Computed values

DD-PBE0 on HSE06 geometries predicts that nitrogen incorporated on the oxygen sublattice in alpha-alumina (No. 167) (charge +2, spin 1/2, about C1 symmetry, nucleus: Al with 5 O at 1.83 to 1.96 Å and 1 N at 2.11 Å, 2.11 Å from the atom with the most spin) (remark: the isotropic part lacks core polarization) has an isotropic hyperfine parameter a for ²⁷Al of -15.8 MHz and a ²⁷Al dipolar hyperfine coupling b (A∥ = a_iso + 2b) of 2.49 MHz.